Calculated properties

## CoY7I12 in R-3
r2SCAN and r2SCAN+rVV10 results
electronic permittivity: 7.04
ionic permittivity: 3.47
refractive index: 2.65
birefringence: 0.326
reflectance below the gap: 0.205
electronic polarisability: 116 Å³ per formula unit

## SrCs2P2O7 in C2/c
HSE results
electronic permittivity: 2.57
refractive index: 1.60
birefringence: 0.030
reflectance below the gap: 0.054
electronic polarisability: 17.1 Å³ per formula unit

## CrMn2O5 in P2/c
r2SCAN+U and HSE06 results
electronic permittivity: 6.87
ionic permittivity: 7.56
refractive index: 2.62
birefringence: 0.190
reflectance below the gap: 0.200
electronic polarisability: 12.6 Å³ per formula unit

## InSb4F13 in I-4
r²SCAN results
electronic permittivity: 2.86
refractive index: 1.69
birefringence: 0.031
reflectance below the gap: 0.066
electronic polarisability: 27.3 Å³ per formula unit
highest polar longitudinal frequency: 582 cm-1

## V3K3O8 in P-3m1
HSE results
electronic permittivity: 3.58
refractive index: 1.89
birefringence: 0.075
reflectance below the gap: 0.095
electronic polarisability: 22.4 Å³ per formula unit

## AlMnYO5 in Pbam
HSE results
electronic permittivity: 4.44
refractive index: 2.11
birefringence: 0.212
reflectance below the gap: 0.127
electronic polarisability: 10.7 Å³ per formula unit

## AgAsF7 in Pnma
HSE results
electronic permittivity: 2.46
refractive index: 1.57
birefringence: 0.381
reflectance below the gap: 0.049
electronic polarisability: 10.3 Å³ per formula unit

## Ba2Si5N8 in Pmn21
r²SCAN results
electronic permittivity: 4.61
ionic permittivity: 6.88
refractive index: 2.15
birefringence: 0.018
reflectance below the gap: 0.133
electronic polarisability: 24.6 Å³ per formula unit

## InLaPO in R-3m
r²SCAN results
electronic permittivity: 8.24
ionic permittivity: 10.4
refractive index: 2.87
birefringence: 0.028
reflectance below the gap: 0.234
electronic polarisability: 14.9 Å³ per formula unit

## Sr3ZnPtO6 in R-3c
HSE results
electronic permittivity: 4.11
refractive index: 2.03
birefringence: 0.139
reflectance below the gap: 0.115
electronic polarisability: 18.2 Å³ per formula unit

## hexagonal barium titanate
r²SCAN results
remark: has imaginary modes
electronic permittivity: 5.45
refractive index: 2.33
birefringence: 0.068
reflectance below the gap: 0.160
electronic polarisability: 9.42 Å³ per formula unit
highest polar longitudinal frequency: 715 cm-1
observed: refractive index 2.2 (hexagonal, mean index); BaTiO3 (P4mm): electronic permittivity 5.76 (square of refractive index), size of the birefringence 0.064 (single crystal, at 600 nm)

## monoclinic BiBa2SbO6
HSE results
electronic permittivity: 4.65
refractive index: 2.16
birefringence: 0.024
reflectance below the gap: 0.134
electronic polarisability: 20.6 Å³ per formula unit